Crystal & Space group & System & Functional & Result \\
\hline
Ca₂PF & Pmmn, orthorhombic & - & HSE12s & calculated energy gap 1.91 eV \\
Au₂Cu₄Sn₅Bi & P3m1, trigonal & neutral V_Cu center (next to 3 Bi, 2 Cu and 3 Sn), 36-atom supercell, elemental reference states & r²SCAN & defect formation energy 0.14 eV \\
TiNbCSn & P3̄m1, trigonal & neutral V_Nb center, 32 atoms/cell & HSE & density of states N(E) averaged over approximately EF ± 0.4 eV 0.368 states/eV per atom \\
BaAu₃Bi₃ & P6₃/m, hexagonal & neutral Ba_Bi center, 28 atoms/cell & r²SCAN & density of states N(E) averaged over approximately EF ± 0.4 eV 0.365 states/eV per atom \\